Calculated properties

r2SCAN meta-GGA predicts that Y3RuO6 (R-3) has a ΔH_f of -3.14 eV per atom.
r2SCAN+U gives langasite Ba3Fe3NbSi2O14 a ΔH_f of -2.79 eV per atom.